Simulation summary

We ran WC on TaGa (Cmmm) and found that its mean Fermi velocity ⟨v<sub>F</sub>⟩ is 5.758 10⁵ m/s, its free-carrier plasma energy averaged over all directions is 5.282 eV and its direction-averaged resistivity scaling figure of merit (ρ<sub>0λ</sub>) is 12.94 10⁻¹⁶ Ω m².

When In<sub>2</sub>AgSb (Cm, #8) is calculated with PBEsol (remark: doubtful), the mean Fermi velocity ⟨v<sub>F</sub>⟩ is 8.245 10⁵ m/s.

We ran AM05 on ZnAu<sub>2</sub>Pt (P4/mmm, #123) (lattice parameters set to NiAu<sub>2</sub>Zn values) (remark: doubtful) and found that its mean Fermi velocity ⟨v<sub>F</sub>⟩ is 6.453 10⁵ m/s.

We ran PBEsol+D3(BJ) on ordered In<sub>0.5</sub>Ga<sub>0.5</sub>Bi (Pmm2, #25) (remark: doubtful) and found that its mean Fermi velocity ⟨v<sub>F</sub>⟩ is 9.339 10⁵ m/s.

We ran SCAN+rVV10 on Pt<sub>3</sub>Rh (P4/mmm, #123) (remark: doubtful) and found that its mean Fermi velocity ⟨v<sub>F</sub>⟩ is 3.569 10⁵ m/s.

When GaPt<sub>2</sub>Mg (P4/mmm, #123) is calculated with LDA (remark: doubtful), the mean Fermi velocity ⟨v<sub>F</sub>⟩ is 10.35 10⁵ m/s.

We ran r2SCAN on InAuAs2 (P2/m) (remark: doubtful) and found that its mean Fermi velocity ⟨v<sub>F</sub>⟩ is 6.629 10⁵ m/s.

When AlZr (Cmcm, #63) (lattice parameters set to ZrSi values) is calculated with r2SCAN (remark: doubtful), the mean Fermi velocity ⟨v<sub>F</sub>⟩ is 4.109 10⁵ m/s.

When L21 InAu<sub>2</sub>Hf is calculated with PBEsol (remark: doubtful), the mean Fermi velocity ⟨v<sub>F</sub>⟩ is 7.954 10⁵ m/s.

When CuGaSe2 (P3m1) is calculated with LDA (VWN) (remark: doubtful), the mean Fermi velocity ⟨v<sub>F</sub>⟩ is 2.519 10⁵ m/s.

We ran HSE06 on GaZn<sub>2</sub>Cd (P4/mmm, #123) (remark: doubtful) and found that its mean Fermi velocity ⟨v<sub>F</sub>⟩ is 13.95 10⁵ m/s.

We ran HSE06 on LiCu (Pm-3m, #221) (remark: doubtful) and found that its mean Fermi velocity ⟨v<sub>F</sub>⟩ is 10.93 10⁵ m/s.

We ran PBEsol on MgHfZrZn (P4mm) (remark: doubtful) and found that its mean Fermi velocity ⟨v<sub>F</sub>⟩ is 3.029 10⁵ m/s.

When MgLa (P4/nmm) is calculated with WC (remark: doubtful), the mean Fermi velocity ⟨v<sub>F</sub>⟩ is 3.675 10⁵ m/s.

When RuCuGa2 (P4/mmm) is calculated with vdW-DF2 (remark: doubtful), the mean Fermi velocity ⟨v<sub>F</sub>⟩ is 5.185 10⁵ m/s.

When InGe (Fd-3m, #227) is calculated with HISS+SOC (remark: doubtful), the mean Fermi velocity ⟨v<sub>F</sub>⟩ is 9.863 10⁵ m/s.